KCdFCl2 (space group P21/m)
functional: PBEsol+D3
remark: doubtful
hole mass (harmonic mean over directions): 1.481 m_e